Compound, Symmetry, Functional, Elongation of the equilibrium shape, Flatness of the equilibrium shape, Share of the equilibrium shape on its main form of face [%], Mean surface energy of the equilibrium shape [J/m²], Formation energy of a 5 nm particle [eV per atom], Sphericity of the equilibrium shape
Pb₂Au₃Ca₂, R3̄m, r2SCAN+rVV10, 1, 1.086, 31, 0.89, -0.433, 0.96
SnV₅, Cmmm, r2SCAN, 1.15, 1.016, 39, 1.96, 0.165, 0.95
Ru₂Sr₃O₇, Cmc2₁, r2SCAN, 1.05, 1.425, 43, 0.98, -2.120, 0.86
Sc₅GeSe₅, C2/m, r2SCAN, 1.05, 1.096, 36, 0.60, -1.669, 0.82
In2GeSe, I-42d, r2SCAN+rVV10, 1.11, 1, 42, 0.64, -0.165, 0.95
Co₃MnB₄, Pm, r2SCAN, 1.1, 1.11, 35, 2.31, -0.129, 0.92
alpha-Mn₂GeO₄, -, r2SCAN+U, 1.07, 1.271, 25, 0.98, -1.916, 0.94
MgTa2O6, P42/mnm, r2SCAN, 1.352, 1, 43, 1.26, -3.018, 0.92